- amorphous In-Zn mixed oxide with a molar In-to-Zn ratio of 1:1, O atom (of those within 4 Å) whose 1s level changes most at an O vacancy holding one H (charge +1): HSE06 ΔSCF on r2SCAN geometries (remark: not checked against measurements; a learned potential made the glass; without the cell's charged background, about 0.2 eV higher per unit of positive charge; some sites include a lasting rearrangement of the glass) average O 1s binding energy shift of 12 sites with respect to the O average in the defect-free film 0.05 eV, minimum ΔEB(O 1s) over 12 sites, referenced to the mean for O in the defect-free film -0.46 eV, O 1s core-level binding energy shift relative to the O average in the defect-free film (maximum over 12 sites) 0.35 eV, mean core-level binding-energy shift ΔEB of O 1s (4 sites bonded to 2 In and 2 Zn, zero at the O average of the defect-free film) 0.08 eV, mean core-level binding-energy shift ΔEB of O 1s (4 sites bonded to 3 In and 1 Zn, zero at the O average of the defect-free film) 0.22 eV
- α-cristobalite SiO₂(101) surface with 4.9 single silanol groups per nm², O atom (in C6H19HfInN3O2; bonded to H and In; accepting an H bond from O) of the adsorbed product of the step In-O-H* + Hf(NMe2)4 → In-O-Hf(NMe2)3* + HNMe2 (earlier: InMe3 binds at O-H and loses Me as CH4, then H2O replaces the grafted group's Me with OH, releasing CH4 (twice)), coverage 0.61 × 10¹⁴ cm⁻²: HSE06 ΔSCF on r2SCAN+rVV10 geometries (remark: not checked against measurements; the product may have lower forms) shift in O 1s core ionisation energy relative to oxygen attached to 2 H in H₂O gas -2.61 eV
- amorphous InGaZnO4, O atom (neighbours In at 2.06 Å (which has 4 O), Zn at 2.16 Å (5 O), In at 2.21 Å (6 O), In at 2.24 Å (6 O)), defect-free, quenched sample 8: HSE06 ΔSCF on r2SCAN geometries (remark: not checked against measurements; a learned potential made the glass) O 1s binding energy relative to the average for oxygen in the defect-free film -0.48 eV
- monoclinic gallium sesquioxide, O-site P, charge -1, on the O site with 3 Ga at 1.84 to 1.94 Å, atom: O with 4 Ga at 1.89 to 2.13 Å, 2.8 Å from the defect: PBEsol ΔSCF on r2SCAN geometries (remark: such values missed their lab check) oxygen 1s core-electron binding energy minus its value at the same site in the defect-free lattice -0.84 eV, O 1s BE shift referenced to the mean over O sites in the pristine host -0.73 eV
- hydroxylated α-Al2O3(0001), with 15.3 bridging OH per nm², O atom (bonded to C and Sn; accepting an H bond from O; one of 4 alike) of intact adsorbed Sn(OMe)4, coverage 0.73 per nm²: r2SCAN ΔSCF on r2SCAN+rVV10 geometries (remark: not checked against measurements) core-level O 1s binding-energy shift (relative to O bonded to C and Sn in gaseous Sn(OMe)4) -1.68 eV, initial-state part of the O 1s shift (relative to O bonded to C and Sn in gaseous Sn(OMe)4) -0.77 eV, final-state (screening) part of the O 1s shift (relative to O bonded to C and Sn in gaseous Sn(OMe)4) -0.91 eV
- amorphous In-Zn mixed oxide with a molar In-to-Zn ratio of 1:3, O atom (neighbours Zn at 1.87 Å (which has 3 O), Zn at 2.00 Å (5 O), Zn at 2.01 Å (4 O), In at 2.26 Å (6 O); 3.16 Å from the defect) at an O vacancy (charge 0; the missing O was bonded to 1 In and 3 Zn; nearest metals Zn at 1.7 Å, Zn at 1.8 Å, In at 2.0 Å, Zn at 2.4 Å and In at 3.3 Å): HSE06 ΔSCF on r2SCAN geometries (remark: not checked against measurements; a learned potential made the glass) O 1s binding energy relative to the average for oxygen in the defect-free film 0.05 eV
- amorphous indium gallium zinc oxide with an atomic ratio of In:Ga:Zn = 2:1:1, O atom (neighbours Ga at 1.85 Å (which has 4 O), In at 2.14 Å (5 O), In at 2.16 Å (4 O), In at 2.62 Å (6 O); 2.67 Å from the defect) at interstitial H (charge -1; as H on metal; nearest metals In at 1.9 Å, In at 1.9 Å, In at 2.9 Å, Zn at 3.3 Å and Ga at 3.4 Å): r2SCAN ΔSCF (remark: not checked against measurements; a learned potential made the glass; usually not the lowest form at this charge; without the cell's charged background, about 0.2 eV higher per unit of positive charge) O 1s binding energy relative to the average for oxygen in the defect-free film 0.07 eV
- amorphous indium gallium zinc oxide with an atomic ratio of In:Ga:Zn = 1:2:1, O atom (neighbours Ga at 1.86 Å (which has 5 O), In at 2.24 Å (5 O), In at 2.26 Å (5 O), In at 2.36 Å (6 O); 2.53 Å from the defect) at an O vacancy holding one H (charge +1; as H on metal; the missing O was bonded to 1 In and 2 Ga; nearest metals Ga at 1.9 Å, In at 2.0 Å, Ga at 2.9 Å, In at 3.1 Å and Zn at 3.3 Å): r2SCAN ΔSCF (remark: not checked against measurements; a learned potential made the glass; includes a lasting rearrangement of the glass; without the cell's charged background, about 0.2 eV higher per unit of positive charge) O 1s binding energy relative to the average for oxygen in the defect-free film -0.14 eV
- HfO₂/SiO₂ (Al-doped) on Si(001), O atom (bonded to 1 Si at 1.60 Å and 1 Hf at 1.99 Å with an angle of 129°; 2.4 Å into the amorphous SiO2 from the SiO2/HfO2 interface nearest the channel's upper face) in a stack: r2SCAN ΔSCF on HSE06 geometries (remark: atoms' shifts narrowly missed their lab check; one small model of the interface) O 1s CLS (ref. mean BE inside a-SiO₂ on the upper channel surface) -1.33 eV
- a-Al₂O₃-coated WSe₂ monolayer, O atom (bonded to 4 Al at 1.78 to 2.05 Å; 3.1 Å into the amorphous Al2O3 from the interface) in a stack: PBEsol ΔSCF on HSE06+D3(BJ) geometries (remark: atoms' shifts narrowly missed their lab check; one small model of the interface) O 1s binding energy shift relative to the average inside the amorphous Al₂O₃ -0.46 eV, initial-state O 1s CLS (vs. a-Al₂O₃ interior average) -0.43 eV, final-state term of ΔEB(O 1s) relative to the mean line inside the a-Al₂O₃ -0.03 eV
- Al2O3 on GaN(0001), O atom (bonded to 3 Al at 1.72 to 1.89 Å; 3.7 Å from the defect's centre; 2.9 Å into the amorphous Al2O3 from the interface at the Ga face (0001) of GaN) at an O vacancy (charge 0; 2.7 Å into the amorphous Al2O3 from the interface at the Ga face (0001) of GaN) in a stack: PBEsol ΔSCF on HSE06 geometries (remark: atoms' shifts narrowly missed their lab check; one small model of the interface; the glass has partly ordered) O 1s CLS vs. mean BE inside defect-free a-Al₂O₃ -0.65 eV, initial-state O 1s CLS vs. the mean line of the defect-free a-Al₂O₃ interior -0.62 eV, final-state contribution to the O 1s core-level shift relative to the mean line inside defect-free amorphous Al₂O₃ -0.03 eV
- Al₂O₃ film on a cation-terminated (001) In₀.₅Ga₀.₅As substrate, O atom (bonded to 3 Al at 1.79 to 1.81 Å; 2.5 Å from the defect's centre; 2.6 Å into the amorphous Al2O3 from the interface) at an O vacancy (charge +2; 3.3 Å into the amorphous Al2O3 from the interface) in a stack: r2SCAN ΔSCF on HSE06 geometries (remark: atoms' shifts narrowly missed their lab check; one small model of the interface; the alloy is an ordered stand-in) O 1s chemical shift relative to the same atom in the absence of the defect 0.93 eV
- HfO₂ on GaAs(001) (Ga-term.), O atom (bonded to 2 Ga at 1.85 to 1.86 Å and 1 Hf at 2.12 Å; 0.1 Å into the GaAs from the interface) in a stack: r2SCAN ΔSCF on HSE06 geometries (remark: atoms' shifts narrowly missed their lab check; one small model of the interface; includes this model's interface dipole) O 1s binding energy shift relative to the average inside the amorphous HfO₂ -0.16 eV
- amorphous indium gallium zinc oxide with an atomic ratio of In:Ga:Zn = 3:1:2, O atom (of a hydroxyl; neighbours Zn at 1.99 Å (which has 4 O), Zn at 2.04 Å (3 O), In at 2.40 Å (6 O); H at 0.995 Å; 1.0 Å from the defect) at interstitial H (charge -1; as a hydroxyl; nearest metals Zn at 2.4 Å, Zn at 2.4 Å, Zn at 2.5 Å, In at 2.8 Å and In at 2.9 Å): r2SCAN ΔSCF (remark: a learned potential made the glass; metals trap two of the electrons, and in HSE06 such forms are almost never as stable as charge +1; without the cell's charged background, about 0.2 eV higher per unit of positive charge) O 1s binding energy relative to the average for oxygen in the defect-free film 0.83 eV
- a-Al₂O₃-coated MoS₂ monolayer, O atom (bonded to 4 Al at 1.87 to 2.25 Å; 3.1 Å into the amorphous Al2O3 from the interface) in a stack: HSE06 ΔSCF on HSE06+D3(BJ) geometries (remark: atoms' shifts narrowly missed their lab check; one small model of the interface) O 1s binding energy shift relative to the average inside the amorphous Al₂O₃ -0.50 eV
- pristine monoclinic HfO₂(1̄11), O atom (bonded to H and C, and to Hf of the surface; donating an H bond to O) of intact adsorbed acetylacetone (enol), coverage 0.76 × 10¹⁴ cm⁻²: HSE06 ΔSCF on r2SCAN+rVV10 geometries (remark: not checked against measurements; at best metastable, as a reacted form is lower) core-level O 1s binding-energy shift (relative to O bonded to H and C in gaseous Hacac) -0.64 eV
- amorphous indium gallium zinc oxide with an atomic ratio of In:Ga:Zn = 1:3:2, O atom (of those within 4 Å) whose 1s level changes most at interstitial H (charge -1): LAK ΔSCF on r2SCAN geometries (remark: not checked against measurements; a learned potential made the glass; without the cell's charged background, about 0.2 eV higher per unit of positive charge; some sites aren't minima in HSE06; some sites include a lasting rearrangement of the glass; most sites probably have a lower form) average O 1s binding energy shift of 20 sites with respect to the O average in the defect-free film -0.25 eV, minimum ΔEB(O 1s) over 20 sites, referenced to the mean for O in the defect-free film -1.10 eV, O 1s core-level binding energy shift relative to the O average in the defect-free film (maximum over 20 sites) 0.31 eV, mean core-level binding-energy shift ΔEB of O 1s (7 sites bonded to 2 Ga and 1 Zn, zero at the O average of the defect-free film) -0.02 eV, O 1s XPS binding-energy shift from the element's average in the defect-free film (mean over the 4 sites with a bonding environment of 1 In, 1 Ga and 1 Zn) -0.59 eV, O 1s XPS binding-energy shift from the element's average in the defect-free film (mean over the 3 sites with a bonding environment of 1 In, 1 Ga and 2 Zn) -0.42 eV
- amorphous In-Ga mixed oxide with a molar In-to-Ga ratio of 3:1, O atom (neighbours Ga at 1.82 Å (which has 4 O), Ga at 1.91 Å (5 O), In at 2.15 Å (6 O)), sample 4, generated by quenching, no defect introduced: HSE06 ΔSCF on r2SCAN geometries (remark: not checked against measurements; a learned potential made the glass) O 1s binding energy relative to the average for oxygen in the defect-free film -0.33 eV
- amorphous indium gallium zinc oxide with an atomic ratio of In:Ga:Zn = 1:1:4, O atom (neighbours Ga at 1.82 Å (which has 4 O), Zn at 1.92 Å (4 O), In at 2.15 Å (4 O); 2.68 Å from the defect) at an O vacancy (charge +2; the missing O was bonded to 2 Ga and 1 Zn; nearest metals Zn at 2.6 Å, Ga at 3.0 Å, Zn at 3.1 Å, Ga at 3.1 Å and In at 3.1 Å): r2SCAN ΔSCF (remark: not checked against measurements; a learned potential made the glass; includes a lasting rearrangement of the glass; without the cell's charged background, about 0.2 eV higher per unit of positive charge) O 1s binding energy relative to the average for oxygen in the defect-free film 0.21 eV
- amorphous indium gallium zinc oxide with an atomic ratio of In:Ga:Zn = 5:1:6, O atom (neighbours Zn at 2.01 Å (which has 4 O), In at 2.14 Å (5 O), In at 2.23 Å (5 O), In at 2.32 Å (6 O)), sample 4, generated by quenching, no defect introduced: LAK ΔSCF on r2SCAN geometries (remark: not checked against measurements; a learned potential made the glass) O 1s binding energy relative to the average for oxygen in the defect-free film -0.21 eV
- amorphous In-Ga oxide (In:Ga = 2:1), O atom (of a hydroxyl; neighbours Ga at 1.83 Å (which has 4 O), In at 2.16 Å (6 O); H at 0.979 Å; 0.98 Å from the defect) at interstitial H (charge -1; as a hydroxyl; nearest metals Ga at 2.3 Å, In at 2.6 Å, Ga at 2.7 Å, In at 3.0 Å and Ga at 3.5 Å): r2SCAN ΔSCF (remark: a learned potential made the glass; it may ionize in a larger cell; metals trap two of the electrons, and in HSE06 such forms are almost never as stable as charge +1; includes a lasting rearrangement of the glass; without the cell's charged background, about 0.2 eV higher per unit of positive charge) O 1s binding energy relative to the average for oxygen in the defect-free film 2.07 eV
- orthorhombic Hf₀.₅Zr₀.₅O₂(100) film on an amorphous SiO₂ substrate, O atom (bonded to 2 Hf at 2.10 to 2.31 Å and 2 Zr at 2.13 to 2.25 Å; 2.8 Å into the orthorhombic Hf0.5Zr0.5O2 from the interface) in a stack: PBEsol ΔSCF on HSE06 geometries (remark: atoms' shifts narrowly missed their lab check; one small model of the interface; the alloy is an ordered stand-in) O 1s binding energy minus its mean value inside the orthorhombic Hf₀.₅Zr₀.₅O₂ 0.12 eV, initial-state part of the O 1s shift (relative to the mean line inside the orthorhombic Hf0.5Zr0.5O2) 0.05 eV, final-state (screening) part of the O 1s shift (relative to the mean line inside the orthorhombic Hf0.5Zr0.5O2) 0.07 eV
- all-amorphous HfO₂-on-SiO₂ stack, O atom (bonded to 2 Si at 1.63 to 1.64 Å with an angle of 132°; 6.9 Å from the defect's centre; 6.0 Å into the amorphous SiO2 from the interface) at interstitial H (charge -1; 3.0 Å into the amorphous SiO2 from the interface) in a stack: HSE06 ΔSCF (remark: atoms' shifts narrowly missed their lab check; one small model of the interface; includes a wider rearrangement of the stack; includes this model's interface dipole) O 1s CLS vs. mean BE inside defect-free a-HfO₂ 1.62 eV
- bare (010) surface of NiSi (space group Pnma, b < a and b < c), O atom (bonded to W, and to Si of the surface) of intact adsorbed WOCl4, coverage 0.89 × 10¹⁴ cm⁻²: RPBE ΔSCF on r2SCAN+rVV10 geometries (remark: not checked against measurements; the thin slab distorts; the surface is metastable, as it has a lower form; at best metastable, as a reacted form is lower) O 1s CLS vs. W-bonded O in gas-phase WOCl₄ (WF of the adsorbate-free surface added) -3.14 eV